Computed values

Formula  Space group  Functional  E_hull [meV per atom]  Atomization energy per atom [eV atom⁻¹]  Crystal density [g/cm3]
triclinic C₂₄H₁₂Br₂O₆  P1̄  r²SCAN+rVV10  394  5.36  1.90